Formula; Space group; Method; Refractive index; Birefringence
VSbO5; Cc; r²SCANh, of the electrons alone, at long wavelengths; 2.015; 0.183